First-principles data

According to optB88-vdW, the (101) face of tetragonal FeIr3Ga2 (space group P4/mmm, tetragonal) (11.4 Å film) has a density of states within about 0.2 eV of the Fermi level of 0.534 states/eV per atom, a spin polarisation near the Fermi level of -27.29 % and a largest spin moment on one atom of 3.034 μB.

At the r²SCAN level, cubic Ta2WMo (space group Fm-3m, cubic) shows a lattice constant a of 6.443 Å.

According to r²SCAN, triclinic In3Bi3Te2Se4 (space group P1, triclinic) has an energy of formation of -0.35 eV/atom.

According to LDA, the (11-20) face of hexagonal Ta2CN (space group P-6m2, hexagonal) (6.0 Å film) has a density of states within about 0.2 eV of the Fermi level of 0.616 states/eV per atom.

According to N12-SX, the (100) face of tetragonal NaBeP (space group P4/nmm, tetragonal) (7.5 Å film) has an electron affinity of 1.86 eV.

At the r²SCAN-L level, a 2D slab of monoclinic CuSe2Cl (space group P21/c, monoclinic) (3 layers) shows an electron affinity of 4.86 eV.

According to PET-OMAD-S (machine-learned potential), Pd3Cu3Au2 (space group Cmmm) has a shear modulus (Hill average) of 49.40 GPa, a Young's modulus (Hill average) of 135.1 GPa, a highest zone-centre vibration of the computed cell of 218.8 cm⁻¹, a Poisson's ratio (Hill average) of 0.367, a longitudinal speed of sound in a polycrystal of 4.185 km/s and a transverse speed of sound in a polycrystal of 1.919 km/s.

According to r²SCAN, the (100) face of tetragonal La4Ag3Sn (space group I4/mmm, tetragonal) (5.4 Å film) has a surface energy of 0.80 J/m2.

At the BEEF-vdW level, a neutral Ni-on-V antisite in VNiGa (space group I4mm) (27-atom cell, from the pure elements) (remark: doubtful: it includes the strain energy of another functional's geometry) shows a defect formation energy of 0.28 eV.

At the EV93 level, the (11-20) face of trigonal HgZn3S3Te (space group P3m1, trigonal) (10.0 Å film) shows a calculated band gap of 1.41 eV.

At the RS-DDH level, As on the N site in rhombohedral cadmium cyanamide (CdCN2) (space group R-3m, rhombohedral) (1 in 16) shows a calculated widest gap near the Fermi level of 3.187 eV and a calculated gap between filled and empty levels of 3.187 eV.

According to rVV10, S on the Se site (6-fold site) in rhombohedral bismuth selenide (1 in 21) has a substitution energy of -0.21 eV.

According to r²SCAN, a neutral N-site vacancy (next to 3 Ti and 3 Zr) in rhombohedral HfZrTi2N4 (space group R-3m, rhombohedral) (32-atom cell) has a density of states within about 0.4 eV of the Fermi level of 0.392 states/eV per atom.

According to vdW-DF2, Ta on the Pt site in trigonal Pt2Al3 (space group P-3m1, trigonal) (1 in 18) has a density of states within about 0.4 eV of the Fermi level of 0.284 states/eV per atom.

At the MS-PBEl level, Re substituting for Mn in WMn4Al (space group F-43m) (1 in 16) shows a density of states within about 0.4 eV of the Fermi level of 0.849 states/eV per atom, a spin polarisation near the Fermi level of 29.69 % and a largest spin moment on one atom of 1.372 μB.

According to PBEsol, a neutral Sc vacancy (site 3 of 3) in Sc5AuAl4 (space group P4/mmm) (40-atom cell, from the pure elements) has a defect formation energy of 1.47 eV.